Computed values

a-HfO2 (6.7 OH/nm²), reaction Ge2H6 → GeH2(GeH3)* + H*, 1.19 nm² cell
functional: ωB97M-V//r2SCAN+rVV10
remark: not checked against measurements; one patch of a glass that a learned potential made; other bonds change too; the product is barely a minimum
ΔEr for forming the adsorbed products from the non-interacting reactants: 0.74 eV